r2SCAN+rVV10 run on cubic Mo₃Ge(100) on top of orthorhombic Ni₂Si(001) finished: ideal work of separation (W_sep) = 4.49 J/m^2, shortest interatomic distance across the interface = 2.29 Å, V_CPD = -0.660 eV